Zr3Pd5 (space group P4/mmm) was studied in DFT (PBEsol), where its DOS within ~0.4 eV of EF equals 0.599 states/eV per atom.
Within WC, the (100) surface of Co2PdSi2 (space group P4/mbm) (13.2 Å film) (remark: doubtful: it includes the strain energy of another functional's geometry) is found to have a surface energy of 2.44 J/m2.
Within rVV10, Cl at the Se position (next to 1 Ir and 2 Sn) in IrSnSe4 (space group C2/m) (1 in 24) is found to have a substitution energy of -1.29 eV.
Ca2MgIn6 (space group P-3m1) was studied in PET-OMat-S (machine-learned potential), where its formation energy from the elements equals -0.28 eV per atom.
PbSe (space group P6_3/mmc) was studied in SCAN (remark: doubtful: it includes the strain energy of another functional's geometry), where its formation energy from the elements equals -0.55 eV per atom. In the lab, PbSe (Fm-3m) shows a formation enthalpy of -102.9 kJ/mol (298 K).
MnFe5Co2(010) (space group Cmm2) (5.9 Å film) was studied in MEAM (force field), where its surface energy equals 2.18 J/m2.
Within hybrid DFT (HSE06), a neutral Sb-on-Ga antisite (site 6 of 7) in Ga7AlAsSb7 (space group R3m) (48-atom cell, from the pure elements) (remark: doubtful: it includes the strain energy of another functional's geometry) is found to have a formation enthalpy of 2.35 eV.
Within hybrid DFT (HSE06), a neutral S self-interstitial in K2AgVS4 (space group C2/c) (32-atom cell) is found to have a largest displacement of a host atom of 0.595 Å.
Within DFT (PBEsol), Ni at the Cu position in Rh3Cu (space group I4/mmm) (1 in 8) is found to have a substitution energy of -0.02 eV.
In2GaAl2BAs6 (space group Cm) was studied in hybrid DFT (HSE06), where its calculated energy band gap equals 0.81 eV.
Within hybrid DFT (HSE06), HgZnS2(010) (space group Cm) (7.9 Å film) is found to have a surface energy of 0.29 J/m2.
CaZnPH(11-20) (space group P6_3mc) (4.0 Å film) was studied in r²SCAN+rVV10, where its calculated minimum vertical band gap equals 2.437 eV.
MgPt5Ag2(100) (space group I4/mmm) (3.9 Å film) was studied in DFT (r2SCAN), where its calculated energy band gap equals 0.00 eV.
Within hybrid DFT (HSE06), NaAlSe2(001) (space group C2/m) (5.6 Å film) is found to have a surface energy of 0.48 J/m2.
CrN (space group I4/mmm) was studied in rVV10, where its DOS within ~0.4 eV of EF equals 0.456 states/eV per atom and its largest local magnetic moment (spin contribution) equals 2.295 μ_B. Experimentally, CrN (phase not stated) has an ordered moment of 2.36 μB (for Cr, 4.2 K, low-temperature distorted phase, neutron diffraction).
Within r²SCAN+rVV10, β-Co2P2O7(110) (15.0 Å film) (remark: doubtful: it includes the strain energy of another functional's geometry) is found to have a surface energy of 0.66 J/m2.
Within DFT (LDA), KNO2(001) (space group P2_1/c) (16.8 Å film) is found to have an ionization potential of 5.09 eV.
Mn2AuC(11-20) (space group R-3m) (8.6 Å film) was studied in HSE03 (remark: doubtful), where its workfunction equals 4.18 eV.
Pb2STe(11-20) (space group R3m) (10.6 Å film) was studied in HISS, where its calculated energy band gap equals 1.88 eV.
Within r²SCAN+D4, the (110) surface of In2SeS (space group Pmn21) (7.6 Å film) is found to have a surface energy of 0.42 J/m2.
SrMg5In2(010) (space group Immm) (8.7 Å film) was studied in TM (remark: doubtful: it includes the strain energy of another functional's geometry), where its surface energy equals 0.74 J/m2.
Within DFT (r2SCAN), Ti3Mo3PtAl (space group R3) is found to have a length of lattice vector a of 7.059 Å and a lattice parameter c of 8.657 Å.
Sr2NiH5 (space group I4mm) was studied in DFT (r2SCAN), where its length of lattice vector a equals 5.234 Å, its lattice parameter c equals 7.508 Å, its density equals 3.859 g cm⁻³, its mean NN distance equals 1.850 Å and its minimum distance between any two atoms equals 1.589 Å.
Cs2KRbHg2Te2 (space group P4222) was studied in WC (remark: doubtful: it includes the strain energy of another functional's geometry), where its formation energy from the elements equals -0.71 eV per atom.
Al at the Si position (site 1 of 4) in Ge5Si7 (space group P-4m2) (1 in 28) was studied in DFT (r2SCAN), where its calculated largest gap near EF equals 0.478 eV and its calculated gap between the highest occupied and lowest unoccupied levels equals 0.000 eV.
Within BEEF-vdW, MoRh2Cu(100) (space group I4/mmm) (7.7 Å film) is found to have a workfunction of 4.98 eV.
Within rVV10, a 2D sheet of CrS2 (space group R3m) (1 layer) is found to have an ionization potential of 6.02 eV.
A neutral vacant Si site (site 6 of 8) in Pt5Ni3Si8 (space group Pm) (32-atom cell) was studied in r²SCAN+SOC, where its DOS within ~0.4 eV of EF equals 0.251 states/eV per atom.
Within r²SCAN+D3(BJ)-ATM, ScZrZn3 (space group Cmcm) is found to have a formation energy from the elements of -0.35 eV per atom.
The neutral Li interstitial in hexagonal Ge2Bi2Te5 (36-atom cell) was studied in DFT (LDA), where its calculated gap between the highest occupied and lowest unoccupied levels equals 0.000 eV.
Within PET-OMat-S (machine-learned potential), neutral Ga on the Sb site (site 4 of 5) in In4Ga2AsSb5 (space group P3m1) (36-atom cell, from the pure elements) is found to have a formation enthalpy of 1.00 eV.
Within DFT (r2SCAN), AuAg3(001) (space group Cmcm) (9.4 Å film) is found to have a DOS within ~0.2 eV of EF of 0.242 states/eV per atom.